First-principles data

With scalar-relativistic r2SCAN, we obtain for a neutral Mo atom interacting with a neutral Cd atom in vacuum (for the lowest state found, signed by the polarity of the cadmium end) a dipole moment (0.8 Å apart) of -3.52 D, a dipole moment (0.9 Å apart) of -3.91 D, a dipole moment (1 Å apart) of -4.39 D, a dipole moment (1.1 Å apart) of -4.76 D, a dipole moment (1.2 Å apart) of -4.84 D and a dipole moment (1.3 Å apart) of -4.45 D.
With ωB97M-V without VV10//ωB97X-D3(BJ), we obtain for gaseous Sn(OMe)3 (name: trimethoxotin) a dipole moment of 1.11 D.
Calculations on gaseous NbEtF4 (name: ethyltetrafluoroniobium) with ωB97M-V without VV10//ωB97X-D3(BJ) yield a dipole moment of 2.14 D.
With scalar-relativistic r2SCAN, we obtain for a neutral Au atom interacting with a neutral Bi atom in vacuum (for the lowest state found, signed by the polarity of the bismuth end) a dipole moment (0.45 Å apart) of 1.17 D, a dipole moment (0.5 Å apart) of 0.97 D, a dipole moment (0.6 Å apart) of 1.97 D, a dipole moment (0.7 Å apart) of 1.98 D, a dipole moment (0.8 Å apart) of 2.19 D and a dipole moment (0.9 Å apart) of 2.41 D.
With PBE0-D3(BJ), we obtain for gaseous SiMe3(NHEt) a dipole moment of 0.50 D, a HOMO energy of -6.35 eV, a calculated HOMO-LUMO gap of 6.10 eV, a zero-point energy of 507.8 kJ/mol, a standard entropy at 298 K of 438 J/(mol K) and a harmonic wavenumber of the strongest infrared band of 853 cm-1.
With ωB97M-V without VV10//ωB97X-D3(BJ), we obtain for gaseous Sn(CF3) (name: (trifluoromethyl)tin) a dipole moment of 3.06 D.
With rev-vdW-DF2, we obtain for gaseous C10H30O3Si7 (SMILES C[Si]12O[Si]3(C)[Si](C)(C)[Si](C)(O1)[Si](C)(C)[Si](C)(O2)[Si]3(C)C) (from the crystal with space group C2/m, 2 formula units per primitive cell) a dipole moment of 2.04 D, a mean Si-O bond length of 1.674 Å, a mean Si-C bond length of 1.889 Å and a mean Si-Si bond length of 2.367 Å.
Calculations on gaseous RhOI2 (name: diiodooxorhodium) with ωB97M-V without VV10//ωB97X-D3(BJ) yield a dipole moment of 0.38 D.
Calculations on a neutral Fe atom interacting with a neutral In atom in vacuum (for the lowest state found, signed by the polarity of the indium end) with scalar-relativistic r2SCAN yield a dipole moment (2.2 Å apart) of -0.56 D and a dipole moment (2.4 Å apart) of -0.48 D.
With ωB97M-V without VV10//ωB97X-D3(BJ), we obtain for gaseous Ir(iPr-amd) (name: (N,N'-diisopropylacetamidinato)iridium) a dipole moment of 2.46 D.
With ωB97M-V without VV10//ωB97X-D3(BJ), we obtain for gaseous InMe2(OCH2CF3) (name: dimethyl(2,2,2-trifluoroethoxo)indium) a dipole moment of 2.94 D.
Calculations on gaseous i-C3F7CN (name: heptafluoroisobutyronitrile) with ωB97M-V without VV10//ωB97X-D3(BJ) yield a dipole moment of 1.60 D and a mean static electronic polarizability of 8.69 Å³.
With ωB97M-V without VV10//ωB97X-D3(BJ), we obtain for gaseous VO2Cl (name: chlorodioxovanadium) a dipole moment of 2.17 D.
Calculations on gaseous Zn(NH2)(NMe2) with PBE0-D3(BJ) yield a dipole moment of 0.84 D, a HOMO energy of -5.70 eV, a calculated HOMO-LUMO gap of 5.11 eV, a zero-point energy of 279.0 kJ/mol, a standard entropy at 298 K of 368 J/(mol K) and a harmonic wavenumber of the strongest infrared band of 2953 cm-1.
With scalar-relativistic r2SCAN, we obtain for a neutral Na atom interacting with a neutral Mg atom in vacuum (for the lowest state found, signed by the polarity of the magnesium end) a dipole moment (1.4 Å apart) of -2.36 D, a dipole moment (1.5 Å apart) of -2.47 D, a dipole moment (1.6 Å apart) of -2.58 D, a dipole moment (1.8 Å apart) of -0.32 D, a dipole moment (2 Å apart) of -0.61 D and a dipole moment (2.2 Å apart) of -0.92 D.
Calculations on an isolated pair of neutral Rb and Pb atoms (lowest electronic state found, positive if the Pb end is positive) with scalar-relativistic r2SCAN yield a dipole moment (0.35 Å apart) of -1.96 D, a dipole moment (0.4 Å apart) of -2.75 D, a dipole moment (0.45 Å apart) of -0.46 D, a dipole moment (0.5 Å apart) of -1.01 D, a dipole moment (0.6 Å apart) of -1.37 D and a dipole moment (0.7 Å apart) of -5.40 D.
Calculations on gaseous MoO2(CH3)I with ωB97X-D3(BJ) yield a dipole moment of 2.53 D.
With ωB97M-V without VV10//ωB97X-D3(BJ), we obtain for gaseous Mo(CO)5(PMe3) (name: pentacarbonyl(trimethylphosphine)molybdenum) a dipole moment of 5.13 D.
With scalar-relativistic r2SCAN, we obtain for a neutral Be atom interacting with a neutral Ba atom in vacuum (for the lowest state found, signed by the polarity of the barium end) a dipole moment (0.9 Å apart) of 1.69 D, a dipole moment (1 Å apart) of 2.33 D, a dipole moment (1.1 Å apart) of 3.00 D, a dipole moment (1.2 Å apart) of 3.68 D, a dipole moment (1.3 Å apart) of 4.31 D and a dipole moment (1.4 Å apart) of 6.09 D.
Calculations on an isolated pair of neutral Se and Bi atoms (lowest electronic state found, positive if the Bi end is positive) with scalar-relativistic r2SCAN yield a dipole moment (0.35 Å apart) of -3.34 D, a dipole moment (0.4 Å apart) of -2.02 D, a dipole moment (0.45 Å apart) of 2.09 D, a dipole moment (0.5 Å apart) of 3.76 D, a dipole moment (0.6 Å apart) of 1.23 D and a dipole moment (0.7 Å apart) of -1.47 D.
Calculations on a neutral Ag atom interacting with a neutral Re atom in vacuum (for the lowest state found, signed by the polarity of the rhenium end) with scalar-relativistic r2SCAN yield a dipole moment (1.5 Å apart) of 1.10 D, a dipole moment (1.6 Å apart) of 0.76 D, a dipole moment (1.8 Å apart) of 0.31 D, a dipole moment (2 Å apart) of 0.73 D, a dipole moment (2.2 Å apart) of 1.05 D and a dipole moment (2.4 Å apart) of 1.30 D.
Calculations on gaseous Mg(dmae)2 (dmae: 2-dimethylaminoethoxo) with PBE0-D3(BJ) yield a dipole moment of 4.44 D, a HOMO energy of -6.09 eV, a calculated HOMO-LUMO gap of 5.69 eV, a zero-point energy of 759.6 kJ/mol, a standard entropy at 298 K of 515 J/(mol K) and a harmonic wavenumber of the strongest infrared band of 1165 cm-1.
With PBE0-D3(BJ), we obtain for gaseous AlMe2(acac) (acac: acetylacetonato) a dipole moment of 4.59 D, a HOMO energy of -6.67 eV, a calculated HOMO-LUMO gap of 4.79 eV, a zero-point energy of 485.5 kJ/mol, a standard entropy at 298 K of 472 J/(mol K) and a harmonic wavenumber of the strongest infrared band of 1656 cm-1.
Calculations on gaseous Ta(iPr)F4 (name: tetrafluoro(isopropyl)tantalum) with ωB97M-V without VV10//ωB97X-D3(BJ) yield a dipole moment of 2.38 D.